Calculated properties

formula  symmetry  system  method  remark  ⁹¹Zr anisotropic hyperfine coupling constant b (A∥ = a + 2b) [MHz]
ordered Hf0.5Zr0.5O2  Pc, No. 7  complex formed by a Mg dopant on a Hf site and an Y dopant on a Hf site, polar orthorhombic phase, Hf and Zr in alternate (001) planes, charge 0, spin 1/2, about C1 symmetry, nucleus: Zr with 7 O at 2.05 to 2.27 Å, 2.09 Å from the atom with the most spin  DD-PBE0 on HSE06 geometries  a lower, rearranged state exists; the isotropic part lacks core polarization  0.45